First-principles data

[optB88-vdW//r2SCAN+rVV10] Ru(0001), with a full layer of H in fcc hollows, reaction Hf(MeCp)2Me(OMe) → Hf(MeCp)2(OMe)* + Me* (Hf(MeCp)2Me(OMe) = methoxo(methyl)bis(methylcyclopentadienyl)hafnium), 1.01 nm² cell (remark: r2SCAN+rVV10 missed its lab check on barriers; from a constrained structure, not a true saddle): transition-state energy (relative to the separated reactants) = -0.09 eV
[rev-vdW-DF2//r2SCAN+rVV10] bare W(110) slab, reaction HfI4 → HfI3* + I* at a full inhibitor layer of butanethiol (bound by BuSH → C4H9S* + ½ H2; 6.1 per nm²), 1.48 nm² cell (remark: not checked against measurements; from a constrained structure, not a true saddle; the inhibitors move aside, over an unknown barrier): transition-state energy (relative to the separated reactants) = 4.04 eV, activation barrier (from the adsorbed state) = 4.45 eV, shift of the transition-state energy by the inhibitor (inhibited less uninhibited surface, each at its best site) = 8.74 eV
[rev-vdW-DF2//r2SCAN+rVV10] bare Cu(111) slab, reaction Ta(NtBu)(NMe2)3 → C10H26N4Ta* + H* (by C-H scission; Ta(NtBu)(NMe2)3 = (tert-butylimido)tris(dimethylamido)tantalum) at a full inhibitor layer of aniline (bound by aniline → C6H6N* + ½ H2; 5.4 per nm²), 1.48 nm² cell (remark: not checked against measurements; a surface atom is drawn up, over an unknown barrier; from a constrained structure, not a true saddle): transition-state energy (relative to the separated reactants) = 2.53 eV, activation barrier (from the adsorbed state) = 3.15 eV, shift of the transition-state energy by the inhibitor (inhibited less uninhibited surface, each at its best site) = 2.98 eV
[r2SCAN+rVV10] a-SiO2 slab with 4.1 surface OH per nm², reaction RuCpEt(CO)2 → Ru(C5H5)Et(CO)* + CO (RuCpEt(CO)2 = dicarbonyl(cyclopentadienyl)(ethyl)ruthenium) at a full inhibitor layer of acetic acid (bound by AcOH + OH* → C2H3O2* + H2O; 3.4 per nm²), 1.45 nm² cell (remark: not checked against measurements; an unconfirmed saddle; one patch of a glass that a learned potential made; the slab has a lower form): transition-state energy (relative to the separated reactants) = 1.73 eV, activation barrier (from the adsorbed state) = 2.46 eV, shift of the transition-state energy by the inhibitor (inhibited less uninhibited surface, each at its best site) = 0.38 eV
[HSE06-D3(BJ)//r2SCAN+rVV10] amino-functionalized HfO2(001) (monoclinic phase, μ-NH2 coverage 3.8/nm², μ-OH coverage 3.8/nm²), reaction MoF6 → MoF5* + F*, 1.06 nm² cell (remark: r2SCAN+rVV10 missed its lab check on barriers; other bonds change too; the slab has a lower form): transition-state energy (relative to the separated reactants) = -1.08 eV
[optB88-vdW//r2SCAN+rVV10] clean TiN(100) surface, reaction Ru(chd)(CO)3 → C9H7O3Ru* + H* (by C-H scission, on the surface's metal atoms; Ru(chd)(CO)3 = tricarbonyl(1,3-cyclohexadiene)ruthenium) at a full inhibitor layer of aniline (bound by aniline → C6H6N* + ½ H2; 4.5 per nm²), 1.78 nm² cell (remark: not checked against measurements; from a constrained structure, not a true saddle): transition-state energy (relative to the separated reactants) = 4.35 eV, activation barrier (from the adsorbed state) = 4.97 eV, shift of the transition-state energy by the inhibitor (inhibited less uninhibited surface, each at its best site) = 4.51 eV